First-principles data

With DFT-PBEsol, we obtain for AgLiBeS₂ in I4̄m2 a lattice constant a of 3.560 Å, a lattice constant c of 11.79 Å, a density of 4.177 g/cm³ and a mean distance to the nearest neighbour of 2.365 Å.